GaB3N3P in R3m / GW (G0W0 from HSE06) / calculated direct band gap: 2.816 eV